Calculated properties

r2SCAN meta-GGA predicts that SrCa2 [I4/mmm] has a magnetic polarization J of 0.014 T and a spin polarization ratio at the Fermi level of -6 %.
r2SCAN meta-GGA predicts that hexagonal scandium selenide (Sc2Se) [No. 194] has a magnetic polarization J of 0.25 T and a spin polarization ratio at the Fermi level of -57 %.